With GGA-PBEsol, we obtain for CuPdHfGe2 (space group I-4m2, tetragonal) (remark: without LO-TO splitting) a top zone-centre optical mode of 322 cm⁻¹.
Calculations on CdMgSeTe (space group R3m, rhombohedral) with PET-OMAD-S (machine-learned potential) (remark: without LO-TO splitting) yield a top zone-centre optical mode of 241 cm⁻¹.
With r²SCAN, we obtain for TlKGeCl5Br (space group Imm2, orthorhombic) (remark: without LO-TO splitting) a top zone-centre optical mode of 306 cm⁻¹.
Calculations on BaMg2Zn2 (space group Cmmm) with HSE12s (remark: without LO-TO splitting) yield a top zone-centre optical mode of 202 cm⁻¹.
With HSE, we obtain for AlCdSiN3 (space group P21, monoclinic) ((100) in-plane biaxial strain of +1.5%) (remark: without LO-TO splitting) a top zone-centre optical mode of 898 cm⁻¹.
Calculations on CdZnMg4S6 (space group C2/m, monoclinic) (under an applied pressure of 20 GPa) with r²SCAN (remark: without LO-TO splitting) yield a top zone-centre optical mode of 454 cm⁻¹.
Calculations on SnHfSr2O6 (space group C2/m, monoclinic) with r²SCAN (remark: doubtful: two programs disagree under PBEsol; without LO-TO splitting) yield a top zone-centre optical mode of 800 cm⁻¹.
Calculations on Mg3Hg3Se2S4 (space group Cm) with PET-MAD-S 1.6 (machine-learned potential) (remark: without LO-TO splitting) yield a top zone-centre optical mode of 350 cm⁻¹.
With GGA-PBEsol, we obtain for Sr4ZnO5 (space group I4/mmm) (remark: without LO-TO splitting) a top zone-centre optical mode of 643 cm⁻¹.
With r²SCAN, we obtain for ScKTe2 (space group R-3m, rhombohedral) (remark: without LO-TO splitting) a top zone-centre optical mode of 239 cm⁻¹.
Calculations on Al4In2N5P (space group P3m1, trigonal) (fixed Ga2Al4N5P cell) with r²SCAN (remark: without LO-TO splitting) yield a top zone-centre optical mode of 903 cm⁻¹.
With SevenNet-0 (machine-learned potential), we obtain for ZnHg4S5 (space group I-4m2, tetragonal) (fixed Cd4ZnS5 cell) (remark: without LO-TO splitting) a top zone-centre optical mode of 273 cm⁻¹.
With MACE-MPA-0 (machine-learned potential), we obtain for Ba3MgO4 (space group Cmmm) (remark: without LO-TO splitting) a top zone-centre optical mode of 427 cm⁻¹.
Calculations on hydrophilite (CaCl2) with GGA-PBEsol (remark: without LO-TO splitting) yield a top zone-centre optical mode of 246 cm⁻¹.
Calculations on TaFeBa2O6 (space group Fm-3m, cubic) with GGA-PBEsol (remark: not the ground state; without LO-TO splitting) yield a top zone-centre optical mode of 777 cm⁻¹.
Calculations on Ba2GaTaO6 (space group Fm-3m) with GGA-PBEsol (remark: without LO-TO splitting) yield a top zone-centre optical mode of 787 cm⁻¹.
Calculations on AlInMgSe4 (space group I-4, tetragonal) ((110) in-plane biaxial strain of +1%) with r²SCAN (remark: without LO-TO splitting) yield a top zone-centre optical mode of 362 cm⁻¹.
With r²SCAN, we obtain for V2S5 (space group C2/c, monoclinic) (fixed Ta2S5 cell) (remark: without LO-TO splitting) a top zone-centre optical mode of 452 cm⁻¹.
Calculations on FeSeS (space group Pmn21, orthorhombic) with SOGGA (remark: without LO-TO splitting) yield a top zone-centre optical mode of 435 cm⁻¹.
Calculations on HfS (space group I41md, tetragonal) with r²SCAN (remark: without LO-TO splitting) yield a top zone-centre optical mode of 361 cm⁻¹.
With HSE, we obtain for Mo2GaC MAX phase (space group P63/mmc) (-1% uniaxial strain along [1-100]) (remark: without LO-TO splitting) a top zone-centre optical mode of 655 cm⁻¹.
Calculations on V2Ba2Se2OF2 (space group I4/mmm, tetragonal) (+1.5% strain applied along the [100] axis) with r²SCAN (remark: not the ground state; without LO-TO splitting) yield a top zone-centre optical mode of 367 cm⁻¹.
Calculations on In5GaP5As (space group P3m1) (-1% biaxial strain in the (11-20) plane) with GGA-PBEsol (remark: without LO-TO splitting) yield a top zone-centre optical mode of 361 cm⁻¹.
Calculations on brookite TiO2 (+0.8% strain applied along the [001] axis) with GGA-PBEsol (remark: without LO-TO splitting) yield a top zone-centre optical mode of 838 cm⁻¹. As measured, unstrained TiO2 (rutile, P42/mnm) has a highest zone-centre phonon of 826 cm⁻¹ (Raman-active B2g mode).